{"formula": "gas-phase ion-pair formation e⁻ + HfI(NMe2)2 → HfI(NMe2)⁻ + NMe2⁺ (rearranged) + e⁻", "xc": "PBE0-D3(BJ)//ωB97X-D3(BJ)", "remark": "not checked against measurements", "thermochemical reaction threshold ΔE(0 K) [eV]": 9.10}